Simulation summary

At the DFT-PBEsol level, Ba3Sr3ZrO8 (space group C2/m) shows a direction-averaged hole mass m_h (harmonic mean) of 0.865 m_e, an isotropic shear modulus μ (Hill approximation) of 48.05 GPa, a Hill-averaged Young's modulus of 121.6 GPa, a Hill-averaged Poisson ratio of 0.265, a polycrystalline longitudinal elastic wave velocity v_l of 5.340 km s⁻¹ and a transverse wave speed c_T in a polycrystalline solid of 3.018 km s⁻¹.
At the r²SCAN+D4 level, K4InBr5 (space group I4/m) shows a direction-averaged hole mass m_h (harmonic mean) of 0.775 m_e.
At the DFT-PBEsol level, Fr2NiH3F (space group Fmm2) (remark: doubtful) shows a direction-averaged hole mass m_h (harmonic mean) of 6.072 m_e.
According to TASK, Tl2HgSiTe4 (space group I-42m) has a direction-averaged hole mass m_h (harmonic mean) of 0.483 m_e.
At the DFT-PBEsol level, Zn2Sn2SiGeO10 (space group C2) (remark: doubtful) shows a direction-averaged hole mass m_h (harmonic mean) of 1.452 m_e.
At the mTASK level, Sn2SO3 (space group R-3m) shows a direction-averaged hole mass m_h (harmonic mean) of 2.720 m_e.
According to rev-vdW-DF2, TiRuO3 (space group P2_1/m) (remark: doubtful) has a direction-averaged hole mass m_h (harmonic mean) of 5.864 m_e.
At the mBJ level, SnPbTi2O6 (space group I4mm) shows a direction-averaged hole mass m_h (harmonic mean) of 0.885 m_e and a median photon energy of the optical transitions of 6.913 eV.
According to PBEsol+D3(BJ), Na3GaH6 (space group Fm-3m) has a direction-averaged hole mass m_h (harmonic mean) of 0.759 m_e.
According to r²SCAN+D3(BJ), a sheet of Hf5S7Se3 (space group Cm) (1 layer) has a direction-averaged hole mass m_h (harmonic mean) of 0.250 m_e.
At the DFT-HSE06 level, ZnHfO3 (space group R-3) (remark: doubtful) shows a direction-averaged hole mass m_h (harmonic mean) of 1.509 m_e.
At the DFT-r2SCAN level, MgZnAl4O8 (space group Amm2) (remark: doubtful) shows a direction-averaged hole mass m_h (harmonic mean) of 2.015 m_e.